[LAK + Landauer transport] O interstitial at the asymmetric Σ75 (3 4̄ 0)/(2 1̄1 10) GB (θ = 52.2°) in CsCl-structured NiAl, number 100 of 141 candidate sites, most stable first, ranked by a machine-learned force field, solute areal density 0.81 nm⁻² (remark: the same calculation in r2SCAN missed its lab check on pure metals' clean boundaries; may depend on the cell's size; may not be converged): solute-induced increase in specific grain boundary resistance = 0.079 fΩ m², area-specific resistance = 0.857 fΩ m², mean electron reflectance with the (3 4̄ 0) grain as the incident side = 46.6 %, mean electron reflectance with the (2 1̄1 10) grain as the incident side = 47.2 %, Landauer conductance per unit area = 0.5470 ×10¹⁵ S/m²
[LDA on r2SCAN+rVV10 geometries] Te impurity replacing Hf at the 180° DW on (010) in the polar o-phase (Pca2_1) of Hf₀.₅Zr₀.₅O₂, tetragonal distortion in antiphase across a Pbca-like boundary, polar layers not offset, cation planes alternating along the c axis, net charge 0, defect at nonpolar parent coordinates (0, 0, 0), 53 Å² of boundary per defect, boundary motion with O traversing the cation plane (remark: not checked against measurements): E_b (wall step through the defect, easier direction) = 0.708 eV, domain-wall step barrier through the defect, harder direction = 0.827 eV, E_a for domain-wall motion past the defect (overall, easy direction) = 0.889 eV, overall DW propagation barrier across the defect site (harder direction) = 0.911 eV, barrier to domain-wall motion in the defect-free reference, same wall area = 0.766 eV
[ωB97M-V/SMD//B3LYP-D4] the first transition state in the aqueous oxidation of the Si-Si bond of SiH(SiH3)2-SiH3 (a cluster model of silicon) by H2O2 with F⁻, 3 further explicit waters, etchant at 1 mol/L, its parts already together, multistep oxidation; at this point: Si-O forms and 2 H transfers: Wiberg bond order between the central Si and the leaving Si = 0.96, IAO charge on the central Si atom = -0.01 e, IAO charge on the leaving Si = 0.48 e
[HSE06 hybrid DFT] monoclinic hafnium dioxide in P2₁/c, Ruᵢ defect, lowest-energy configuration for each charge state (remark: not checked against measurements): change in defect formation energy at -1.5% volumetric strain under hydrostatic deformation, charge state 0 = 206 meV, change in defect formation energy at +1.5% volumetric strain under hydrostatic deformation, charge state 0 = -189 meV, ΔE_form (-2% biaxial strain, (001) plane, q = 0) = 550 meV, ΔE_form (+2% biaxial strain, (001) plane, q = 0) = -451 meV, ΔE_f (q = 0) at -1% strain under uniaxial stress along [100] = 181 meV, ΔE_f (q = 0) at +1% strain under uniaxial stress along [100] = -180 meV
[rev-vdW-DF2] cubic cobalt monosilicide (CoSi) in P2₁3, (201) face, outer planes as cut: Co/Co/Si/Si at depths of 0.0/0.2/0.3/0.6 Å (remark: not checked against measurements): work function φ = 4.63 eV; vs observed: CoSi (P213): work function 4.87 eV (polycrystal)
[r2SCAN+rVV10] a 3-layer stack of MoS2 in AbA BaB AbA stacking, sites lettered from the bottom, anions in capitals (remark: not checked against measurements): valence band maximum at the Γ point with respect to the top-surface vacuum level = -5.606 eV, VBM weight on layer 1 from the bottom = 21 %, VBM weight on layer 2 from the bottom = 58 %, VBM weight on layer 3 from the bottom = 21 %, K-valley conduction band edge E_c relative to the vacuum level on the upper side = -4.386 eV, contribution of layer 1 from the bottom to the conduction band minimum = 0.00 %
[r2SCAN+rVV10] short-circuited TiN(111)/Hf₀.₅Zr₀.₅O₂(001)/TiN(111) capacitor with a polar Pca2_1 film and Ti-terminated electrodes, 8 cation planes thick, ordered alloy, rock-salt TiN strained to fit the film, abrupt single-domain model, polarization counted from cubic fluorite, with 1/2 F added for each outermost cation at its top interface, polarized away from the top interface, planes counted from the interface that the polarization points away from (remark: not checked against measurements): layer-projected DOS at the Fermi energy, cation layer 1 = 0.074 per eV per cation, layer-projected DOS at the Fermi energy, cation layer 2 = 0.0084 per eV per cation, layer-projected DOS at the Fermi energy, cation layer 3 = 0.0012 per eV per cation, layer-projected DOS at the Fermi energy, cation layer 4 = 0.00053 per eV per cation, layer-projected DOS at the Fermi energy, cation layer 5 = 0.0024 per eV per cation, layer-projected DOS at the Fermi energy, cation layer 6 = 0.025 per eV per cation
[DD-RSH-CAM] zinc-blende carborundum, Pd_Si defect: highest stable defect charge state = 2 e, q_min (lowest stable charge state) = -1 e